Computed values

r2SCAN+rVV10 predicts that an unsupported (110) nanosheet comprising 12 cationic layers of m-Hf0.5Zr0.5O2 (P21/c) (bare, with alternating planes of hafnium and zirconium) (remark: not checked against measurements) has an average bond length d_avg of O coordinated to 2 metal atoms at the surface with lower E_vac of 1.99 Å, a Bader charge averaged over O sites bound to 2 cations on the face of lower vacuum level of -1.24 e, an average bond length d_avg of O coordinated to 3 metal atoms at the surface with lower E_vac of 2.11 Å and a Bader charge averaged over O sites bound to 3 cations on the face of lower vacuum level of -1.31 e.
r2SCAN+rVV10 predicts that an unsupported (-101) nanosheet comprising 8 cationic layers of m-ZrO2 (P21/c) (uncovered surfaces) (remark: not checked against measurements) has a ⟨M–O⟩ bond length of 2-coordinated surface O atoms of 2.01 Å, a mean Bader charge q_B of μ_2-O at the surface of -1.29 e, a ⟨M–O⟩ bond length of 3-coordinated surface O atoms of 2.11 Å and a mean Bader charge q_B of μ_3-O at the surface of -1.31 e.
r2SCAN+rVV10 predicts that an unsupported (100) nanosheet comprising 8 cationic layers of m-HfO2 (P21/c) (uncovered surfaces) (remark: not checked against measurements) has a ⟨M–O⟩ bond length of 2-coordinated surface O atoms of 1.97 Å, a mean Bader charge q_B of μ_2-O at the surface of -1.21 e, a ⟨M–O⟩ bond length of 4-coordinated surface O atoms of 2.23 Å and a mean Bader charge q_B of μ_4-O at the surface of -1.38 e.